First-principles data

Q: What does r²SCAN give for TbCuB5O10 in Ibam?
A: The net magnetic moment excluding 4f moments is 1 μB per formula unit and the magnetisation excluding the 4f contribution is 0.069 T.

Task: estimate the HSE result for CaV(CO3)2 in R-3.
Answer: maximum absolute site-projected moment within V spheres 2.30 μ_B

Q: What does r²SCAN give for GaIrO4 in P21/c?
A: The elastic stiffness C11 is 337 GPa, the elastic stiffness C12 is 181 GPa, the elastic stiffness C13 is 164 GPa, the elastic stiffness C22 is 288 GPa, the elastic stiffness C23 is 197 GPa and the elastic stiffness C33 is 454 GPa.

Q: What does r2SCAN+rVV10 give for Er6NiI10 in P-1?
A: The effective hole mass 10° away from the [1−10] direction is 0.84 m_0, the effective hole mass 25° away from the [110] direction is 1.9 m_0 and the mh at 8° to the (001) plane normal is 7.3 m_0.